First-principles data

cubic Laves phase CaAl2 by DFT-r2SCAN → D(E) averaged from about 0.4 eV below to about 0.4 eV above E_F 0.476 states/eV per atom
ordered Ni2Ge0.5Si0.5 (space group Pmn21, no. 31), Bi dopant on a Si site (Bi_Si), 1 in 4 by DFT-PBEsol → D(E) averaged from about 0.4 eV below to about 0.4 eV above E_F 0.500 states/eV per atom
TaRe (space group Cmmm, no. 65), Hf dopant on a Ta site (Hf_Ta), 1 in 16 by DFT (LDA) → D(E) averaged from about 0.4 eV below to about 0.4 eV above E_F 0.525 states/eV per atom
NiSi (space group Pmmn, no. 59) by DFT-PBEsol → D(E) averaged from about 0.4 eV below to about 0.4 eV above E_F 0.277 states/eV per atom
AsSbSeTe2 (space group Imm2, no. 44) by LAK → D(E) averaged from about 0.4 eV below to about 0.4 eV above E_F 0.531 states/eV per atom
TaSiC2 (space group P3m1) by DFT-r2SCAN → D(E) averaged from about 0.4 eV below to about 0.4 eV above E_F 0.215 states/eV per atom
AgAl (space group P-6m2, no. 187), Pd dopant on an Ag site (Pd_Ag), 5.56% Pd by DFT-PBE → D(E) averaged from about 0.4 eV below to about 0.4 eV above E_F 0.270 states/eV per atom
MoN (space group P63/mmc, no. 194), Sb dopant on a Mo site (Sb_Mo) (site 2 of 2), 1 in 16 by DFT (LDA) → D(E) averaged from about 0.4 eV below to about 0.4 eV above E_F 0.412 states/eV per atom